Calculations on titanium incorporated on the molybdenum sublattice at the [1-10]-axis (112) symmetric tilt grain boundary of C11b-phase MoSi2 (GB solute coverage = 1.22 atoms nm⁻²) with LAK + Landauer transport (remark: the same calculation in r2SCAN missed its lab check on pure metals' clean boundaries; may not be converged; sensitive to the cell, as the crystal has few channels) yield a solute contribution to the specific grain boundary resistance of 24.0 fΩ m², an ASR (area-specific resistance) of 40.3 fΩ m², a mean electron reflectance of 82.4 % and a Landauer conductance per unit area of 0.02043 ×10¹⁵ S/m².
Calculations on the Cl-doped Σ9 (114)[1-10] symmetric tilt grain boundary in fcc Cu (occupying Cu lattice sites, 3.69 solutes per nm²) with r²SCAN + Landauer transport (remark: this method missed its lab check on pure metals' clean boundaries; a lower structure may exist; the solute changed the boundary's structure; may not be converged; the boundary changed form in its last relaxation) yield a solute contribution to the specific grain boundary resistance of 0.331 fΩ m², an ASR (area-specific resistance) of 0.449 fΩ m², a mean electron reflectance of 33.7 % and a Landauer conductance per unit area of 0.7510 ×10¹⁵ S/m².
Calculations on C_i at the bcc Mo Σ33 (-2 -13 5)/(-3 -3 2) asymmetric boundary (33.6°) (site ranked 8 of 76 by stability with a machine-learned interatomic potential (1 = most stable), 0.72 solute atoms/nm²) with LAK + Landauer transport (remark: the same calculation in r2SCAN missed its lab check on pure metals' clean boundaries) yield a solute contribution to the specific grain boundary resistance of -0.003 fΩ m², an ASR (area-specific resistance) of 0.884 fΩ m², a mean electron reflection probability for incidence from the (-2 -13 5) grain of 51.2 %, a mean electron reflection probability for incidence from the (-3 -3 2) grain of 50.6 % and a Landauer conductance per unit area of 0.5758 ×10¹⁵ S/m².
With r²SCAN + Landauer transport, we obtain for the C-doped asymmetric (10 -6 -4 1)/(8 -6 -2 -9) grain boundary (70°) in hcp Ru (lowest-energy decoration found, 1.99 solute atoms per nm²) (remark: this method missed its lab check on pure metals' clean boundaries; the solute changed the boundary's structure; a lower structure may exist) a solute contribution to the specific grain boundary resistance of -0.026 fΩ m², an ASR (area-specific resistance) of 0.733 fΩ m², a mean electron reflection probability for incidence from the (10 -6 -4 1) grain of 50.7 %, a mean electron reflection probability for incidence from the (8 -6 -2 -9) grain of 56.6 % and a Landauer conductance per unit area of 0.7314 ×10¹⁵ S/m².
With PBEsol + spin-orbit coupling + Landauer transport, we obtain for N at the Σ9 (221)[1-10] symmetric tilt grain boundary in fcc Ir (interstitial, 4.51 solute atoms per nm²) (remark: the same calculation in r2SCAN missed its lab check on pure metals' clean boundaries; may not be converged) a solute contribution to the specific grain boundary resistance of 0.093 fΩ m², an ASR (area-specific resistance) of 0.765 fΩ m², a mean electron reflectance of 58.9 % and a Landauer conductance per unit area of 0.7700 ×10¹⁵ S/m².
With LAK + Landauer transport, we obtain for RuAl (CsCl structure) Σ3 (112)[1-10] STGB containing Cu substituted for Al (GB solute coverage = 4.59 atoms nm⁻²) (remark: the same calculation in r2SCAN missed its lab check on pure metals' clean boundaries; a lower, rearranged form isn't counted; may not be converged) a solute contribution to the specific grain boundary resistance of 0.42 fΩ m², an ASR (area-specific resistance) of 1.12 fΩ m², a mean electron reflectance of 60.4 % and a Landauer conductance per unit area of 0.5405 ×10¹⁵ S/m².
Calculations on F solute at the fcc Rh Σ3 (111)[1-10] STGB (coherent twin) (occupying Rh lattice sites, 3.2 solutes per nm²) with PBEsol + Landauer transport (remark: the same calculation in r2SCAN missed its lab check on pure metals' clean boundaries; may not be converged) yield a solute contribution to the specific grain boundary resistance of 0.231 fΩ m², an ASR (area-specific resistance) of 0.308 fΩ m², a mean electron reflectance of 40.4 % and a Landauer conductance per unit area of 1.311 ×10¹⁵ S/m².
Calculations on NiAl (CsCl structure) Σ3 (112)[1-10] STGB containing P substituted for Al (GB solute coverage = 2.49 atoms nm⁻²) with LAK + Landauer transport (remark: the same calculation in r2SCAN missed its lab check on pure metals' clean boundaries; may not be converged) yield a solute contribution to the specific grain boundary resistance of 0.129 fΩ m², an ASR (area-specific resistance) of 0.435 fΩ m², a mean electron reflectance of 31.3 % and a Landauer conductance per unit area of 0.7185 ×10¹⁵ S/m².
Calculations on interstitial C at the asymmetric 104° grain boundary (2 -3 5)/(-1 0 -1) in MnP-type NiSi (site ranked 133 of 147 from the most stable by a learned potential, 0.79 solute atoms per nm²) with r²SCAN + Landauer transport (remark: this method missed its lab check on pure metals' clean boundaries; may depend on the cell's size; may not be converged) yield a solute contribution to the specific grain boundary resistance of 0.26 fΩ m², an ASR (area-specific resistance) of 2.20 fΩ m², a mean electron reflection probability for incidence from the (2 -3 5) grain of 55.2 %, a mean electron reflection probability for incidence from the (-1 0 -1) grain of 58.5 % and a Landauer conductance per unit area of 0.2587 ×10¹⁵ S/m².
Calculations on interstitial O at the Σ11 (113)[1-10] symmetric tilt grain boundary in L12 Al3Sc (GB solute coverage = 1.81 atoms nm⁻²) with r²SCAN + Landauer transport (remark: this method missed its lab check on pure metals' clean boundaries; may not be converged) yield a solute contribution to the specific grain boundary resistance of 0 fΩ m², an ASR (area-specific resistance) of 1.74 fΩ m², a mean electron reflectance of 49.8 % and a Landauer conductance per unit area of 0.2871 ×10¹⁵ S/m².